First-principles data

the Si-C bond scission of SiF3-CH2F by water in aqueous solution (cluster model of an as-made or plasma-exposed low-k film) (3 further explicit waters, in pure water, associative path) was studied in LC-ωPBE-D3(BJ)/SMD//B3LYP-D4 (remark: this method missed its lab check), where its Gibbs free energy barrier at 25 °C (largest rise from the reactants or any preceding minimum) equals 128.2 kJ mol⁻¹ and its log10 k (Eyring, per bond, k in s⁻¹, 25 °C, pure water) equals -9.7.